BaMgRhZn2 in P4/mmm was studied in r²SCAN, where its DOS at EF equals 0.56 per eV per atom. Within r²SCAN, A15 V3Co is found to have a DOS at EF of 0.50 per eV per atom. Sr2AgSn3 in Cm was studied in r²SCAN, where its DOS at EF equals 0.47 per eV per atom. Ba3Fe2InO9 in P-3m1 was studied in r²SCAN+U, where its DOS at EF equals 0.18 per eV per atom. Within r²SCAN, Ca2La2Pt3 in R-3m is found to have a DOS at EF of 0.71 per eV per atom. Ir7Zn in Fm-3m was studied in r²SCAN, where its DOS at EF equals 0.75 per eV per atom. Within r²SCAN, Ca2PtSn3 in Cm is found to have a DOS at EF of 0.42 per eV per atom. Within r²SCAN, Zr3CoAl3Ge2 in P-62m is found to have a DOS at EF of 0.38 per eV per atom. Sr3Ni2Zn4 in C2/m was studied in r²SCAN, where its DOS at EF equals 0.54 per eV per atom. Mn2Ru3Ga in Cmmm was studied in r²SCAN, where its DOS at EF equals 0.70 per eV per atom. RbBa2Os3O12 in R-3m was studied in r²SCAN, where its DOS at EF equals 0.10 per eV per atom. Within r²SCAN, Sc3HfZr2 in Pmmn is found to have a DOS at EF of 1.24 per eV per atom.